1. Si0.5Ge0.5(100)-(2×1), with one H on each dimer atom, after adsorbing 3.3 HCl per nm², 1.23 nm² cell: HSE06//r²SCAN+rVV10 (remark: a rebuilt layer, which a real surface needn't reach; one random arrangement of the alloy; r2SCAN+rVV10 missed its lab check on level shifts) highest occupied level of the slab (relative to vacuum) -5.76 eV, lowest unoccupied level of the slab (relative to vacuum) -3.77 eV
2. monoclinic hafnium dioxide in P2₁/c, B-for-O substitution (B_O), at the 4e position with 3 Hf and 1 O nearest neighbours, average bond length 2.19 Å, under the growth conditions giving the lowest formation energy, Δμ(B) = -1.57 eV, Δμ(O) = -5.67 eV vs. the elemental references: r²SCAN with HSE06 band edges (remark: an unsure finite-size correction; not checked against measurements) formation energy with Fermi level at valence band top (charge +5) -12.19 eV, formation energy with Fermi level in mid gap 2.02 eV
3. electron-impact ion-pair formation from gas-phase GaFCl giving GaCl⁺ and F⁻: CCSD(T)//ωB97X-D3(BJ) (remark: not checked against measurements) thermochemical threshold energy at 0 K 9.67 eV
4. two-atom system of uncharged Mn and Bi in free space, lowest electronic state found, positive when Bi carries the partial positive charge: scalar-relativistic r²SCAN dipole moment (0.8 Å apart) 1.49 D, dipole moment (0.9 Å apart) -2.27 D, dipole moment (1 Å apart) -2.49 D, dipole moment (1.1 Å apart) -2.87 D, dipole moment (1.2 Å apart) -1.01 D, dipole moment (1.3 Å apart) -0.74 D
5. gas-phase ion-pair formation e⁻ + SiH(NMe2)2 → SiH(NMe2)⁺ + NMe2⁻ + e⁻: ωB97M-V//ωB97X-D3(BJ) (remark: not checked against measurements) thermochemical threshold energy at 0 K 9.70 eV
6. elementary step Ti(CH₃)(NH₂)Cl₃* → Ti(CH₃)Cl₃* + NH₂* on TiN(100) with mixed N/Ti termination: harmonic transition-state theory on rev-vdW-DF2 (remark: this method missed its lab check on barriers) log10 of the forward rate constant in s⁻¹ (200 °C) 0.2, log10 of the forward rate constant in s⁻¹ (300 °C) 2.4, log10 of the forward rate constant in s⁻¹ (400 °C) 3.9, log10 of the backward rate constant in s⁻¹ (300 °C, per site at unit coverages) 3.8
7. the reaction Rh(MeCp)(chd)* + O* → Rh(cyclo[CH2CHCHCHCHCH])(MeCp)* + OH* on Rh(111), chd: 1,3-cyclohexadiene: rev-vdW-DF2 (remark: this method puts whole depositions too far uphill) reaction energy (each species adsorbed separately) -2.09 eV
8. cubic indium sesquioxide, S-for-O substitution (S_O), total magnetic moment 0 μB for q = +4 and 1 μB for q = +3, metastable configuration at q = +4: r²SCAN (remark: the same atoms are lower as another defect; one charge is never the lowest (negative U); one charge would lose its carrier to a band) mass-weighted displacement ΔQ between the charge states (+4/+3) 7.98 amu^½ Å, largest displacement of an atom between the charge states (+4/+3) 0.84 Å